AM05 run on PtSeTe [P21/m], (010) surface, 5.9 Å film (remark: doubtful: it includes the strain energy of another functional's geometry) finished: γ_surf = 0.8 J m-2
LDA run on Mg1 N2 V1 [R-3m, rhombohedral], (11-20)-oriented surface, film thickness 5.8 Å (remark: doubtful: it includes the strain energy of another functional's geometry) finished: γ_surf = 2.4 J m-2
WC run on Ag2 Ge1 Hg1 S1 Se3 [Cm, monoclinic], (010)-oriented surface, film thickness 8.3 Å (remark: doubtful: it includes the strain energy of another functional's geometry) finished: γ_surf = 0.4 J m-2
optPBE-vdW run on Cu3 Si2 Sr1 [P63/mmc, hexagonal], (10-10)-oriented surface, film thickness 3.5 Å (remark: doubtful: it includes the strain energy of another functional's geometry) finished: γ_surf = 1.0 J m-2